Simulation summary

## Sr2PbPuO6 (P21/c, no. 14)
r²SCAN+U results
electron occupation of the 5f subshell per plutonium atom: 4.7
occupied Pu 5f band centre relative to the VBM: -2.10 eV
electron occupation of the 2p subshell per oxygen atom: 4.8
occupied O 2p band centre relative to the VBM: -2.66 eV

## WMo2Te2Se4 (P3m1)
r²SCAN+rVV10 results
electron occupation of the 5p subshell per tellurium atom: 4.0
occupied Te 5p band centre relative to the VBM: -3.18 eV
electron occupation of the 4p subshell per selenium atom: 4.2
occupied Se 4p band centre relative to the VBM: -3.85 eV

## Pd8In2Bi (C2/m, no. 12)
DFT-r2SCAN results
electron occupation of the 4d subshell per palladium atom: 9.4
Pd 4d-band center vs. EF (occupied states): -2.68 eV
electron occupation of the 5s subshell per indium atom: 1.1
In 5s-band center vs. EF (occupied states): -6.44 eV
electron occupation of the 5p subshell per indium atom: 2.0
In 5p-band center vs. EF (occupied states): -3.68 eV

## C6H7ClO4S (P212121, no. 19)
r²SCAN+rVV10 results
electron occupation of the 2p subshell per carbon atom: 2.8
occupied C 2p band centre relative to the VBM: -4.94 eV
electron occupation of the 1s subshell per hydrogen atom: 0.7
occupied H 1s band centre relative to the VBM: -5.09 eV
electron occupation of the 2p subshell per oxygen atom: 4.6
occupied O 2p band centre relative to the VBM: -4.22 eV